Calculated properties

| crystal | space group | case | functional | remark | result |
|---|---|---|---|---|---|
| Ga3Al3PSb5 | #25 | point defect Te_Sb (site 4 of 5), substituted fraction x = 1/10 | MACE-MPA-0 (machine-learned potential) | - | substitution energy E_sub -0.20 eV |
| Cd2SnZn2Te5 | #8 | neutral point defect V_Te (next to 2 Zn), supercell size: 30 atoms, reference: pure elements | PBEsol+D3 | doubtful: it includes the strain energy of another functional's geometry | defect formation energy 1.49 eV |
| NbSn3S8 | #12 | - | optB88-vdW | - | formation enthalpy -0.63 eV/atom |
| Na2ZnPH(100) slab | #11 | 12.0 Å thick film | HSE06 hybrid DFT | - | surface energy γ 0.28 J m-2 |
| SrPdAgSi2(100) slab | #119 | 8.7 Å thick film | DFT-LDA | - | D(E) averaged from about 0.2 eV below to about 0.2 eV above E_F 0.562 states/eV per atom |
| MnCoGe | P63/mmc | (10-10) surface, 3.5 Å film | HISS | doubtful: it includes the strain energy of another functional's geometry | surface energy γ 1.12 J m-2 |
| SnSi7C2 | #8 | neutral point defect V_Si (site 7 of 7), 30-atom supercell | optB86b-vdW | - | D(E) averaged from about 0.4 eV below to about 0.4 eV above E_F 0.126 states/eV per atom |
| Ti3Pt2NiSi3(11-20) slab | #156 | 8.1 Å thick film | GGA-PBEsol | - | surface energy γ 2.34 J m-2 |
| Cd3ZnSe4 | #121 | - | GGA-PBEsol | - | bulk modulus B_0 56 GPa |
| AgInSn | #10 | neutral point defect V_In, supercell size: 24 atoms, reference: pure elements | PET-MAD-S 1.6 (machine-learned potential) | - | defect formation energy 0.60 eV |
| CaAsSe3 | #1 | point defect Si_As (site 1 of 2), substituted fraction x = 1/6 | HSE06 hybrid DFT | doubtful | computed maximum gap around the Fermi energy 1.021 eV |
| Ge2Si3(110) slab | #15 | 14.0 Å film with H-terminated surfaces | HSEsol | - | ionization energy 4.95 eV |